DFT results

At the harmonic transition-state theory on optB88-vdW//rev-vdW-DF2 level, the reaction Al(N(CH3)2)I* → AlI* + N(CH3)2* on Al-terminated θ-CuAl2(001) (remark: the same calculation in rev-vdW-DF2 missed its lab check on barriers) shows a 200 °C forward rate constant, log10(k/s⁻¹) of 3.4, a 300 °C forward rate constant, log10(k/s⁻¹) of 5.2, a 400 °C forward rate constant, log10(k/s⁻¹) of 6.6 and a lg(k_rev/s⁻¹) at 300 °C, site-normalised, unit coverages of 10.3.
According to LC-ωPBE-D3(BJ)/SMD//B3LYP-D4, the aqueous cleavage of the Si-H bond of Si(SiH3)(PH2)(OH)-H (a cluster model of silicon with phosphorus) by HF2⁻ (3 further explicit waters, etchant at 1 mol/L, associative path) (remark: this method missed its lab check; the change with temperature is unreliable) has a decadic logarithm of the Eyring–Polanyi rate per bond in s⁻¹ at 80 °C with etchant at 1 mol dm⁻³ of 1.8.
At the r²SCAN level, a Ga atom (neighbours O at 1.78, 1.84, 1.85 and 1.86 Å; nearest metal Ga at 2.80 Å; 2.35 Å from the defect) at an O vacancy (charge +2; the missing O was bonded to 3 Ga; nearest metals Ga at 2.2 Å, Ga at 2.4 Å, Ga at 2.7 Å, Ga at 3.4 Å and Ga at 3.5 Å) in amorphous Ga2O3 (remark: not checked against measurements; a learned potential made the glass; without the cell's charged background, about 0.2 eV higher per unit of positive charge; with the core hole its sign may differ) shows an initial-state Ga 1s core-level binding energy shift relative to the Ga average in the defect-free film of 0.11 eV and an initial-state gallium 1s core-electron binding energy minus that of the same atom without the defect of 0.23 eV.
According to HSE, Al on Hf's site next to N on O's site in monoclinic HfO2 (P21/c) (charge -1, spin 1/2, on the O site with 3 Hf at a mean 2.08 Å, about C1 symmetry, nucleus: O with 1 Al at 1.85 Å and 2 Hf at 2.02 to 2.12 Å, 2.73 Å from the atom with the most spin) (remark: this charge is never the stable one) has a net p-electron spin within the atom's projector augmented-wave sphere of 0.012 electrons.